Relaxed structures from a DFT study of interstitial O near the interface of amorphous Al2O3 on amorphous InGaZnO4

They can include metastable forms and reference structures, such as a clean host or a free molecule. Learned potentials proposed many of the starting structures, and made any amorphous part.

A periodic cell (Al52Ga20In20O159Zn20, charge +1, net moment 1 μB), relaxed in r2SCAN:
271
Lattice="11 0 0 0 11 0 0 0 25.6374" pbc="T T T"
O 7.559 9.444 0.253
O 0.254 9.914 0.289
Ga 8.268 3.699 0.383
In 2.543 3.9 0.503
O 5.622 7.121 0.505
Zn 6.926 0.217 0.717
Zn 3.525 0.502 0.683
Ga 5.651 5.27 1.075
O 8.941 5.303 1.108
In 10.93 6.11 1.137
In 3.536 7.506 1.108
O 1.366 7.684 1.129
In 9.395 9.067 1.107
O 5.864 3.211 1.18
O 3.799 5.365 1.307
O 3.321 9.796 1.636
O 3.094 2.168 1.657
O 9.07 2.623 1.664
Zn 10.973 2.869 1.714
O 0.406 0.949 1.791
Zn 1.45 9.616 1.882
O 0.922 4.47 2.168
O 5.798 0.269 2.361
O 8.776 10.583 2.49
Ga 5.768 2.099 2.587
O 9.641 7.506 2.552
O 6.372 5.56 2.843
Zn 8.435 5.792 2.973
Ga 10.352 0.279 3.127
O 4.31 7.68 3.087
Ga 2.824 2.004 3.455
O 0.381 9.699 3.522
In 4.261 9.87 3.522
Zn 8.832 2.852 3.567
O 1.07 6.706 3.721
O 7.131 2.072 3.839
O 4.575 2.676 3.903
Zn 4.99 4.684 3.985
Ga 1.333 4.862 3.974
Ga 10.732 7.942 3.993
O 2.893 0.35 4.199
In 7.369 10.91 4.167
O 1.582 2.991 4.333
O 9.345 4.54 4.272
Zn 2.893 7.094 4.298
In 6.031 7.312 4.319
O 10.08 1.446 4.519
O 6.019 9.375 4.481
O 3.201 5.16 4.572
O 7.923 6.878 5.017
O 2.96 8.817 5.136
Zn 1.588 10.16 5.061
Ga 5.708 2.416 5.513
O 6.174 4.226 5.534
O 8.762 10.052 5.508
Zn 0.122 2.941 5.679
O 10.645 8.101 5.79
O 0.848 4.9 5.909
O 6.574 0.885 5.963
In 8.286 4.977 5.989
O 5.029 6.806 6.129
In 2.787 4.058 6.411
In 9.763 0.535 6.525
O 4.134 2.338 6.599
In 8.662 8.227 6.616
O 0.816 10.736 6.747
Zn 0.282 6.52 6.763
O 9.712 2.631 7.044
In 3.868 8.284 6.956
Zn 2.737 0.924 7.099
O 1.491 2.523 7.187
O 4.131 10.385 7.325
Zn 5.647 5.381 7.372
O 9.396 6.287 7.412
O 1.733 7.675 7.625
In 6.34 10.81 7.686
O 7.416 4.419 7.809
O 7.018 8.796 7.8
Ga 0.797 9.284 7.917
O 3.994 4.512 8.061
O 8.418 0.404 8.169
In 8.071 2.544 8.531
Ga 4.397 2.703 8.566
O 10.099 9.039 8.64
O 6.059 1.87 8.658
In 0.226 3.051 8.804
Zn 8.515 5.508 9.049
O 3.314 1.161 9.118
O 4.182 8.31 9.064
Ga 3.858 10.207 9.239
O 5.932 6.107 9.26
O 1.938 9.757 9.362
O 10.922 1.114 9.531
Zn 2.245 7.599 9.592
O 9.419 3.802 9.668
In 6.302 8.14 9.664
O 5.683 10.375 9.824
O 1.66 3.907 10.027
In 9.342 10.922 10.024
Zn 1.627 0.527 10.094
O 8.309 7.065 10.243
Ga 9.976 7.903 10.161
Ga 4.68 5.275 10.301
O 4.523 3.411 10.391
O 0.482 6.931 10.391
Zn 6.09 1.257 10.558
O 8.042 1.501 10.599
O 3.195 6.39 10.762
Ga 2.865 3.014 11.189
O 9.744 9.365 11.332
In 1.206 5.352 11.614
O 2.163 1.408 11.679
In 9.176 2.83 11.732
O 3.411 9.342 11.795
O 5.436 5.902 11.997
Zn 7.525 6.288 11.976
Ga 4.239 7.491 11.96
O 5.921 8.455 11.963
O 5.206 1.207 12.236
O 10.925 3.712 12.283
O 8.138 4.546 12.401
Zn 5.026 10.307 12.375
O 2.818 4.23 12.55
O 10.12 1.055 12.74
Ga 0.941 1.25 13.024
Ga 9.809 8.948 13.141
O 8.328 7.737 13.247
Ga 2.31 9.105 13.289
Zn 4.358 4.886 13.412
O 0.563 8.286 13.417
O 3.267 7.344 13.49
Ga 5.937 2.028 13.667
O 7.795 2.181 13.739
O 0.579 5.634 13.65
Ga 6.714 8.433 13.773
O 1.573 10.749 13.864
O 5.884 3.837 13.996
Al 0.077 4.011 14.089
Al 7.76 4.056 14.057
O 6.273 10.188 14.051
O 0.982 2.5 14.322
O 9.514 9.937 14.646
Al 0.665 7.008 14.662
In 9.319 1.063 14.773
O 9.44 3.793 14.843
O 7.483 5.579 15.034
O 3.165 9.244 15.073
O 5.747 7.602 15.215
O 4.139 5.699 15.327
Al 3.67 7.515 15.306
O 5.327 1.449 15.357
Al 1.997 10.458 15.592
O 2.002 6.79 15.747
O 10.244 7.261 15.656
Al 6.196 10.929 15.653
O 3.089 3.409 15.813
Al 5.838 5.694 15.809
O 0.683 4.273 16.044
Al 8.67 6.508 16.021
Al 1.432 2.526 16.063
Al 2.473 5.058 16.074
O 7.829 0.333 16.208
Al 9.86 8.999 16.153
O 2.281 1.007 16.287
O 0.543 9.676 16.324
Al 4.614 2.764 16.387
O 8.188 8.243 16.351
O 10.553 1.875 16.481
Al 9.828 3.575 16.654
O 5.761 4.101 16.748
O 5.555 9.752 16.787
Al 6.519 8.209 16.921
O 8.089 2.828 17.239
O 8.951 5.162 17.18
O 3.981 7.668 17.292
O 6.646 6.378 17.368
Al 7.287 4.348 17.6
O 2.787 10.196 17.705
Al 7.897 1.167 17.76
Al 4.224 9.312 17.849
O 4.325 1.958 17.917
O 2.533 5.207 17.854
O 1.562 2.588 18.04
Al 1.053 9.615 18.022
Al 2.671 1.077 18.124
Al 2.746 6.878 18.32
O 10.167 9.122 18.407
O 10.347 3.535 18.476
O 1.396 7.982 18.533
O 6.492 0.54 18.642
Al 10.894 1.787 18.585
Al 1.168 4.3 18.646
O 9.324 0.82 18.732
O 6.724 8.492 18.71
O 0.881 0.202 18.801
O 0.155 5.782 18.871
Al 9.478 5.082 19.139
Al 7.209 6.787 19.139
Al 10.705 7.481 19.17
O 7.493 4.761 19.314
O 8.959 6.87 19.274
Al 5.144 1.54 19.461
O 4.551 9.352 19.646
Al 9.483 10.297 19.603
Al 6.382 9.972 19.777
O 3.351 0.937 19.881
O 3.465 6.721 19.942
O 0.424 1.903 20.397
O 1.846 4.211 20.373
O 5.982 6.385 20.385
O 6.034 2.808 20.461
O 8.002 10.154 20.482
Al 0.973 0.203 20.68
Al 4.843 7.76 20.744
Al 6.234 4.615 20.79
O 5.574 0.366 20.874
O 9.815 4.781 20.87
O 0.093 7.609 20.911
O 2.101 9.785 20.852
Al 3.776 10.533 20.925
Al 2.933 5.448 21.049
O 10.454 10.349 21.036
Al 1.206 2.971 21.491
O 6.187 8.789 21.463
O 4.383 4.578 21.668
Al 10.96 5.965 21.673
Al 1.655 8.215 21.745
Al 6.622 1.654 21.829
O 3.581 8.165 22.029
O 1.725 6.259 22.081
Al 7.587 9.624 22.115
O 8.332 2.266 22.261
Al 9.098 4.031 22.328
O 7.36 4.766 22.26
O 0.988 0.48 22.5
O 2.623 2.502 22.541
O 0.091 3.679 22.647
Al 10.6 10.268 22.843
O 3.855 10.942 22.756
Al 4.126 3.353 22.934
O 6.974 0.092 23.004
O 9.054 9.109 22.98
O 5.618 2.396 23.127
O 9.845 6.012 23.054
Al 2.442 0.863 23.313
O 5.342 6.515 23.311
O 0.728 8.852 23.266
Al 6.898 5.63 23.702
Al 4.047 7.988 23.683
Al 5.343 10.813 23.736
Al 9.338 7.515 23.754
Al 8.704 1.702 23.923
O 4.134 6.121 23.911
O 10.012 0.523 24.208
O 7.642 7.152 24.2
O 5.371 9.088 24.222
O 9.252 3.53 24.308
Al 0.048 3.867 24.376
O 4.04 3.384 24.711
O 2.796 8.267 24.834
O 2.119 0.516 24.968
Al 5.695 2.589 25.034
Al 1.007 8.444 25.039
O 6.676 4.577 25.091
O 5.178 0.764 25.234
O 7.479 1.895 25.214
O 0.984 5.113 25.164
Al 6.576 8.202 25.189
O 10.257 7.681 25.254
O 0.577 2.557 25.416
Al 0.431 0.731 25.551

A periodic cell (Al52Ga20In20O159Zn20, charge +2), relaxed in r2SCAN:
271
Lattice="11 0 0 0 11 0 0 0 25.6374" pbc="T T T"
O 7.562 9.465 0.232
O 0.282 9.914 0.235
Ga 8.236 3.724 0.352
In 2.537 3.917 0.504
O 5.64 7.143 0.61
Zn 6.956 0.24 0.734
Zn 3.555 0.53 0.709
Ga 5.659 5.267 1.091
O 8.93 5.314 1.081
In 3.529 7.481 1.12
O 1.355 7.713 1.145
In 9.408 9.091 1.072
O 5.89 3.221 1.177
In 10.915 6.131 1.197
O 3.805 5.356 1.311
O 9.072 2.645 1.611
Zn 10.966 2.888 1.643
O 3.334 9.78 1.587
O 0.396 0.97 1.733
O 3.084 2.19 1.66
Zn 1.459 9.647 1.859
O 0.919 4.459 2.171
O 5.791 0.287 2.356
O 8.764 10.62 2.434
O 9.62 7.529 2.533
Ga 5.774 2.119 2.589
O 6.363 5.55 2.865
Zn 8.41 5.805 2.958
Ga 10.344 0.303 3.079
O 4.276 7.674 3.104
Ga 2.821 2.019 3.455
Zn 8.839 2.869 3.522
O 0.364 9.722 3.486
In 4.248 9.863 3.497
O 1.029 6.703 3.695
O 7.145 2.086 3.826
O 4.572 2.684 3.903
Zn 4.962 4.695 3.994
Ga 1.315 4.862 3.978
Ga 10.712 7.968 3.976
O 2.874 0.342 4.14
In 7.35 10.919 4.136
O 9.338 4.556 4.243
Zn 2.847 7.107 4.299
In 6.012 7.315 4.314
O 1.593 2.998 4.357
O 10.085 1.464 4.475
O 6.007 9.378 4.455
O 3.179 5.179 4.579
O 7.911 6.887 5.003
Zn 1.572 10.184 5.036
O 2.932 8.829 5.13
Ga 5.682 2.42 5.517
O 6.151 4.23 5.542
O 8.751 10.055 5.458
Zn 0.109 2.951 5.674
O 10.636 8.122 5.773
O 6.542 0.88 5.933
O 0.827 4.911 5.905
In 8.28 4.984 5.963
O 5.023 6.821 6.135
In 2.765 4.067 6.414
In 9.744 0.545 6.466
O 4.107 2.339 6.599
In 8.645 8.24 6.592
Zn 0.268 6.537 6.747
O 0.803 10.757 6.725
In 3.847 8.296 6.945
O 9.688 2.632 7.007
Zn 2.699 0.936 7.119
O 1.467 2.532 7.187
O 4.101 10.401 7.32
Zn 5.638 5.388 7.362
O 9.383 6.3 7.392
O 1.721 7.689 7.611
In 6.316 10.814 7.662
O 7.403 4.434 7.787
O 7.007 8.807 7.789
Ga 0.788 9.301 7.889
O 8.406 0.407 8.117
O 3.988 4.521 8.054
In 8.058 2.543 8.488
O 6.052 1.869 8.629
Ga 4.389 2.71 8.553
O 10.084 9.042 8.599
In 0.223 3.046 8.813
Zn 8.506 5.511 9.021
O 3.296 1.176 9.143
O 4.159 8.325 9.061
Ga 3.839 10.227 9.228
O 5.911 6.114 9.255
O 1.916 9.769 9.352
O 10.916 1.12 9.56
O 9.398 3.798 9.624
Zn 2.233 7.622 9.58
In 6.282 8.151 9.651
O 5.666 10.383 9.81
O 1.709 3.881 9.989
In 9.329 10.902 9.951
Zn 1.606 0.51 10.148
Ga 9.969 7.887 10.104
O 8.298 7.062 10.216
Ga 4.664 5.275 10.299
O 4.55 3.407 10.376
O 0.478 6.922 10.36
Zn 6.087 1.263 10.536
O 8.041 1.476 10.57
O 3.18 6.406 10.758
Ga 2.892 2.973 11.164
O 9.757 9.357 11.273
In 1.25 5.341 11.557
O 2.174 1.391 11.727
In 9.157 2.831 11.679
O 3.379 9.367 11.824
Zn 7.513 6.263 11.943
O 5.889 8.469 11.949
O 5.421 5.913 11.99
Ga 4.212 7.507 11.967
O 10.919 3.735 12.139
O 5.222 1.216 12.227
O 8.123 4.529 12.391
Zn 5.015 10.321 12.365
O 2.865 4.222 12.5
O 10.139 1.137 12.781
Ga 0.958 1.289 13.086
Ga 9.805 8.892 13.053
O 8.304 7.717 13.199
Ga 2.287 9.141 13.319
Zn 4.37 4.884 13.409
O 0.566 8.253 13.393
O 3.26 7.364 13.511
Ga 5.948 2.03 13.664
O 0.705 5.558 13.671
Ga 6.7 8.43 13.746
O 7.802 2.201 13.78
Al 10.997 3.993 13.882
O 1.49 10.753 13.943
O 5.875 3.834 14.006
O 6.263 10.183 14.049
Al 7.757 4.067 14.053
O 1.003 2.625 14.333
O 9.493 9.913 14.527
Al 0.707 6.963 14.627
In 9.306 1.039 14.764
O 9.484 3.893 14.834
O 7.471 5.573 15.048
O 3.099 9.242 15.113
O 5.764 7.618 15.224
O 4.144 5.71 15.332
Al 3.667 7.527 15.316
O 5.338 1.447 15.352
O 10.234 7.215 15.543
Al 1.926 10.434 15.678
Al 6.199 10.925 15.651
O 3.077 3.406 15.832
Al 5.839 5.724 15.835
O 1.996 6.783 15.787
Al 8.686 6.47 16.015
Al 9.845 8.951 15.964
Al 1.399 2.532 16.091
Al 2.513 5.06 16.104
O 7.848 0.285 16.207
O 2.242 1.006 16.302
O 10.528 1.873 16.407
Al 4.622 2.768 16.37
O 0.715 4.27 16.412
O 8.24 8.225 16.378
O 0.43 9.664 16.422
Al 9.831 3.566 16.657
O 5.747 4.121 16.763
O 5.558 9.755 16.8
Al 6.554 8.226 16.942
O 8.073 2.802 17.205
O 8.941 5.157 17.208
O 3.991 7.693 17.276
O 6.663 6.408 17.388
Al 7.288 4.327 17.587
O 2.718 10.174 17.712
Al 7.93 1.138 17.755
Al 4.199 9.338 17.837
O 4.336 1.935 17.884
O 2.613 5.219 17.893
Al 2.66 1.074 18.133
O 1.533 2.533 18.101
Al 0.966 9.585 18.134
Al 2.763 6.906 18.286
Al 1.094 4.312 18.412
O 10.273 3.47 18.506
O 6.518 0.507 18.63
O 1.41 7.95 18.611
Al 10.89 1.783 18.704
O 6.802 8.513 18.731
O 10.247 9.043 18.737
O 9.333 0.78 18.771
O 0.864 0.201 18.899
O 0.084 5.725 18.869
Al 9.436 5.006 19.199
Al 7.251 6.802 19.175
O 7.484 4.75 19.299
Al 10.776 7.391 19.34
Al 5.182 1.534 19.415
O 8.993 6.813 19.522
O 4.558 9.352 19.638
Al 9.476 10.286 19.715
Al 6.399 9.978 19.771
O 3.381 0.969 19.86
O 3.49 6.746 19.908
O 1.803 4.26 20.259
O 6.135 2.747 20.387
O 5.978 6.392 20.359
O 0.396 1.931 20.516
O 7.982 10.157 20.563
Al 6.214 4.58 20.714
Al 3.145 5.255 20.704
Al 4.84 7.753 20.743
Al 0.951 0.237 20.768
O 5.569 0.351 20.86
O 9.677 4.558 20.946
O 2.132 9.859 20.866
Al 3.821 10.599 20.911
O 0.531 7.173 21.102
O 10.472 10.313 21.14
O 4.489 4.408 21.4
Al 1.304 3.049 21.452
O 6.13 8.776 21.525
Al 6.555 1.638 21.826
Al 10.84 5.64 21.778
Al 1.704 8.406 21.798
O 3.503 8.086 22.046
Al 7.545 9.602 22.177
O 8.239 2.241 22.257
O 7.16 4.804 22.285
Al 8.75 4.017 22.364
O 2.465 5.812 22.424
O 2.678 2.506 22.49
O 0.996 0.484 22.582
O 0.512 4.125 22.62
O 3.862 10.935 22.754
Al 4.111 3.483 22.941
Al 10.584 10.267 22.934
O 6.935 0.083 23.035
O 9.038 9.085 23.015
O 5.58 2.444 23.11
O 9.711 5.996 23.053
Al 2.482 0.904 23.324
O 0.766 8.874 23.284
O 3.122 5.266 23.405
O 5.024 6.393 23.531
Al 6.613 5.718 23.702
Al 4.122 7.887 23.676
Al 9.232 7.48 23.794
Al 5.319 10.796 23.776
Al 8.685 1.683 23.9
O 9.31 3.513 24.129
O 9.982 0.516 24.219
O 7.524 7.17 24.186
Al 0.072 3.949 24.321
O 5.324 9.082 24.269
O 4.042 3.374 24.74
O 2.79 7.985 24.771
O 2.165 0.547 24.98
Al 5.692 2.602 25.018
Al 1.02 8.383 25.044
O 6.677 4.593 25.081
O 5.201 0.78 25.246
O 7.493 1.946 25.189
O 0.941 5.165 25.217
O 10.242 7.67 25.235
Al 6.538 8.216 25.244
O 0.578 2.584 25.315
Al 0.459 0.747 25.517

A periodic cell (Al52Ga20In20O159Zn20, charge +2), relaxed in r2SCAN:
271
Lattice="11 0 0 0 11 0 0 0 25.6374" pbc="T T T"
Ga 8.293 3.701 0.33
O 7.562 9.457 0.26
O 0.262 9.935 0.281
In 2.563 3.925 0.503
O 5.639 7.117 0.516
Zn 6.947 0.232 0.734
Zn 3.54 0.524 0.692
Ga 5.663 5.269 1.08
O 8.964 5.301 1.065
In 3.553 7.514 1.101
O 1.38 7.708 1.145
In 9.404 9.084 1.094
O 5.871 3.224 1.178
In 10.946 6.132 1.157
O 3.814 5.371 1.347
O 9.079 2.64 1.638
O 3.102 2.19 1.665
Zn 10.982 2.896 1.676
O 3.334 9.823 1.652
O 0.414 0.979 1.772
Zn 1.461 9.639 1.875
O 0.925 4.48 2.185
O 5.825 0.297 2.388
O 9.627 7.518 2.548
O 8.774 10.614 2.472
Ga 5.779 2.13 2.595
O 6.383 5.565 2.856
Zn 8.434 5.791 2.925
Ga 10.354 0.307 3.102
O 4.317 7.693 3.091
Ga 2.829 2.024 3.458
Zn 8.845 2.872 3.538
O 0.372 9.72 3.51
In 4.263 9.887 3.535
O 1.048 6.719 3.728
O 7.134 2.124 3.859
O 4.58 2.709 3.909
Zn 4.968 4.715 3.975
Ga 1.326 4.877 3.984
Ga 10.715 7.965 3.989
O 2.905 0.378 4.223
O 9.344 4.567 4.244
In 7.362 10.932 4.153
Zn 2.874 7.121 4.27
In 6.035 7.33 4.322
O 1.606 3.012 4.361
O 10.088 1.471 4.502
O 6.018 9.392 4.497
O 3.193 5.193 4.593
O 7.919 6.905 5.042
Zn 1.581 10.181 5.042
O 2.949 8.832 5.131
Ga 5.705 2.436 5.51
O 8.755 10.068 5.489
O 6.151 4.261 5.562
Zn 0.129 2.943 5.678
O 10.639 8.123 5.792
O 0.836 4.909 5.919
O 6.56 0.899 5.955
In 8.309 5.003 5.968
O 5.038 6.822 6.144
In 2.781 4.076 6.419
In 9.756 0.552 6.496
O 4.133 2.362 6.61
In 8.655 8.252 6.617
O 0.812 10.757 6.734
Zn 0.282 6.537 6.751
In 3.852 8.29 6.95
O 9.709 2.646 7.035
Zn 2.729 0.931 7.083
O 1.492 2.536 7.195
Zn 5.66 5.377 7.344
O 4.121 10.389 7.324
O 9.4 6.296 7.412
O 1.729 7.687 7.614
In 6.326 10.816 7.672
O 7.424 4.435 7.792
O 7.015 8.811 7.809
Ga 0.786 9.296 7.888
O 8.411 0.413 8.142
O 4.002 4.53 8.088
In 8.066 2.542 8.521
Ga 4.387 2.692 8.567
O 10.085 9.043 8.61
O 6.057 1.875 8.656
In 0.216 3.05 8.799
Zn 8.525 5.508 9.035
O 3.297 1.158 9.116
O 4.163 8.312 9.071
O 5.911 6.108 9.229
Ga 3.842 10.217 9.234
O 1.918 9.757 9.352
O 10.911 1.123 9.542
Zn 2.219 7.623 9.588
O 9.405 3.804 9.661
In 6.289 8.15 9.661
O 5.667 10.379 9.817
O 1.655 3.892 10.032
In 9.331 10.912 9.985
Zn 1.61 0.521 10.101
Ga 9.959 7.899 10.123
Ga 4.617 5.263 10.221
O 8.292 7.058 10.224
O 4.505 3.398 10.388
O 0.461 6.92 10.357
Zn 6.089 1.251 10.555
O 8.04 1.49 10.588
O 3.159 6.387 10.742
Ga 2.857 2.991 11.192
O 9.738 9.358 11.294
In 1.181 5.345 11.589
O 2.159 1.388 11.692
In 9.167 2.808 11.734
O 3.393 9.341 11.799
O 5.413 5.877 11.94
Ga 4.218 7.489 11.936
O 5.903 8.435 11.946
Zn 7.513 6.276 11.958
O 5.202 1.202 12.232
O 10.907 3.71 12.272
O 8.133 4.542 12.392
Zn 5.009 10.302 12.378
O 2.829 4.238 12.538
O 10.123 1.064 12.758
Ga 0.945 1.227 13.047
Ga 9.801 8.921 13.092
O 8.308 7.727 13.21
Ga 2.303 9.106 13.302
Zn 4.372 4.901 13.39
O 0.559 8.27 13.392
O 3.281 7.333 13.483
O 0.603 5.615 13.627
Ga 5.934 2.024 13.662
O 7.791 2.183 13.736
Ga 6.703 8.424 13.765
O 1.546 10.73 13.907
O 5.884 3.841 13.968
O 6.255 10.178 14.045
Al 0.074 4.007 14.082
Al 7.764 4.057 14.056
O 1.026 2.523 14.3
Al 0.669 6.989 14.636
O 9.495 9.921 14.583
In 9.304 1.049 14.774
O 9.441 3.805 14.835
O 7.475 5.572 15.033
O 3.143 9.223 15.079
O 5.751 7.6 15.218
O 4.145 5.686 15.316
Al 3.671 7.502 15.306
O 5.332 1.451 15.354
O 10.227 7.231 15.599
Al 1.976 10.423 15.648
O 1.999 6.777 15.728
Al 6.186 10.92 15.652
O 3.087 3.399 15.823
Al 5.838 5.695 15.825
O 0.68 4.266 16.047
Al 8.665 6.483 16.031
Al 1.428 2.517 16.063
Al 2.471 5.049 16.069
Al 9.847 8.969 16.052
O 7.828 0.306 16.206
O 2.265 0.993 16.296
O 10.55 1.87 16.433
Al 4.609 2.752 16.401
O 8.204 8.233 16.356
O 0.488 9.654 16.363
Al 9.826 3.564 16.654
O 5.763 4.091 16.749
O 5.546 9.745 16.79
Al 6.531 8.214 16.931
O 8.09 2.802 17.227
O 8.946 5.144 17.19
O 3.98 7.654 17.287
O 6.656 6.381 17.37
Al 7.292 4.318 17.607
O 2.746 10.154 17.683
Al 7.905 1.144 17.763
O 2.529 5.207 17.847
Al 4.208 9.302 17.847
O 4.312 1.928 17.918
O 1.551 2.575 18.049
Al 2.65 1.05 18.133
Al 1.002 9.579 18.075
Al 2.757 6.87 18.331
O 10.335 3.508 18.482
O 6.497 0.527 18.645
Al 10.9 1.782 18.636
Al 1.177 4.291 18.64
O 1.392 7.941 18.567
O 10.201 9.088 18.554
O 9.338 0.806 18.738
O 6.76 8.494 18.714
O 0.888 0.202 18.825
O 0.137 5.737 18.907
Al 7.215 6.781 19.146
Al 9.464 5.033 19.198
Al 10.707 7.436 19.248
O 7.483 4.731 19.322
O 8.961 6.826 19.336
Al 5.131 1.511 19.461
O 4.559 9.338 19.637
Al 9.486 10.298 19.648
Al 6.392 9.963 19.785
O 3.345 0.895 19.882
O 3.484 6.725 19.948
O 1.893 4.23 20.349
O 0.448 1.915 20.443
O 5.974 6.38 20.367
O 6.007 2.79 20.453
O 8.001 10.18 20.511
Al 0.988 0.199 20.711
Al 6.181 4.605 20.776
Al 4.857 7.76 20.756
O 5.569 0.344 20.879
O 9.787 4.686 20.929
O 2.086 9.762 20.855
Al 3.775 10.49 20.943
Al 2.978 5.453 21.05
O 0.129 7.462 20.994
O 10.463 10.351 21.074
Al 1.307 2.984 21.482
O 6.208 8.777 21.461
O 4.408 4.563 21.652
Al 6.595 1.635 21.816
Al 0.042 5.751 21.821
Al 1.675 8.2 21.778
O 3.603 8.216 22.028
O 1.811 6.281 22.115
Al 7.596 9.617 22.134
O 8.291 2.268 22.232
Al 8.919 4.053 22.34
O 7.267 4.79 22.27
O 1.01 0.473 22.529
O 2.699 2.455 22.507
O 0.416 3.956 22.636
O 3.874 10.921 22.772
Al 4.151 3.357 22.941
Al 10.612 10.258 22.869
O 6.99 0.091 23.023
O 9.067 9.093 22.988
O 5.628 2.388 23.135
O 9.821 5.965 23.103
Al 2.474 0.852 23.322
O 5.29 6.532 23.305
O 0.743 8.847 23.277
Al 6.819 5.676 23.71
Al 4.054 7.971 23.688
Al 9.336 7.495 23.762
Al 5.355 10.807 23.758
Al 8.691 1.674 23.88
O 4.041 6.118 23.899
O 10.009 0.52 24.196
O 9.303 3.514 24.185
O 7.63 7.165 24.197
O 5.375 9.088 24.238
Al 0.087 3.936 24.342
O 4.054 3.39 24.716
O 2.809 8.3 24.846
O 2.138 0.547 24.982
Al 5.708 2.596 25.034
Al 1.019 8.453 25.049
O 6.689 4.583 25.082
O 7.507 1.931 25.199
O 1.006 5.152 25.202
Al 6.58 8.211 25.199
O 5.208 0.771 25.254
O 10.266 7.69 25.258
O 0.569 2.588 25.371
Al 0.44 0.758 25.534
